Q: What does r²SCAN+rVV10 give for the short-circuited NbN(111)/wz-ZnO(0001)/NbN(111) heterostructure with each electrode terminated by its Nb plane (8 cation planes thick, rock-salt NbN strained to fit the film, single domain, at the interface that the polarization points away from) (remark: not checked against measurements; an interface reacted)?
A: The surface density of contacts between the film's O and the electrode's Nb is 11.1 per nm², the shortest distance from a film oxygen atom to an electrode niobium atom is 2.10 angstrom, the mean contact distance between the film's oxygen and the electrode's niobium atoms is 2.10 angstrom, the surface density of contacts between the film's Zn and the electrode's Nb is 33.3 per nm², the shortest distance from a film zinc atom to an electrode niobium atom is 3.33 angstrom and the mean contact distance between the film's zinc and the electrode's niobium atoms is 3.33 angstrom.